Computed values

We ran r2SCAN meta-GGA on Zr on the Al site in ScAl<sub>7</sub>N<sub>8</sub> (space group Cm, No. 8) (ordered compound, not a random alloy, Wyckoff site 2a, 4 × N at d<sub>avg</sub> = 1.91 Å) (remark: this charge state isn't settled) and found that its net atomic charge of Zr from Bader analysis, defect charge state -1 is 1.66 e. We ran r2SCAN+rVV10 on the added Zr atom (originally bonded to 6 F) carrying 2 Me2amd (the surface has 2 F fewer; Me2amd = N,N'-dimethylacetamidinate) on β-ZrF4(100) with one added ZrF4 unit (1.54 nm² cell) and found that its Zr Bader charge is 2.69 e, its overall QTAIM (Bader) charge of the ligands is -0.98 e, its displacement of the Zr atom away from the surface is 0.20 Å, its length of the shortest bond between Zr and a surface atom is 2.15 Å and its CN of Zr to the surface (remaining bonds, excluding ligands) is 4. When Zr on the Ga site in GaSb (gallium(III) antimonide) is calculated with r2SCAN+rVV10, the net atomic charge of Zr from Bader analysis, defect charge state +1 is 1.56 e and the net atomic charge of Zr from Bader analysis, defect charge state 0 is 1.43 e. We ran r2SCAN+rVV10 on a top Zr atom (originally bonded to 6 O) carrying 4 tfac (the surface has 4 H on its O atoms; tfac = trifluoroacetylacetonate) on ZrO<sub>2</sub>(-111) (monoclinic phase, bare surface) (lateral cell area of 1.33 nm²) (remark: a state may be metastable; crowded by its periodic images) and found that its Zr Bader charge is 2.73 e, its overall QTAIM (Bader) charge of the ligands is -3.17 e, its displacement of the Zr atom away from the surface is 1.97 Å, its length of the shortest bond between Zr and a surface atom is 1.93 Å and its CN of Zr to the surface (remaining bonds, excluding ligands) is 2. When Zr on Mo's site in free-standing monolayer 2H-MoTe2 is calculated with HSE06 hybrid DFT (remark: such sites, shapes and spins missed their lab check), the Bader charge on Zr (q = -1) is 1.60 e, the total spin magnetization for charge state -2 is 0.0 μB, the minimum Zr–Te distance for defect charge -2 is 2.83 Å and the Bader charge on Zr (q = -2) is 1.58 e. We ran r2SCAN+rVV10 on the added Zr atom (originally bonded to 6 F) on β-ZrF4(100) with one added ZrF4 unit (1.54 nm² cell) and found that its Zr Bader charge is 2.86 e and its length of the shortest bond between Zr and a surface atom is 2.09 Å. When Zr on Cu's site in Cu2O (space group Pn-3m) is calculated with r2SCAN meta-GGA, the net atomic charge of Zr from Bader analysis, defect charge state +3 is 2.38 e and the net atomic charge of Zr from Bader analysis, defect charge state +1 is 2.34 e. We ran r2SCAN meta-GGA on Zr on Al's site in zinc-blende AlAs (space group F-43m) and found that its net atomic charge of Zr from Bader analysis, defect charge state +1 is 1.80 e.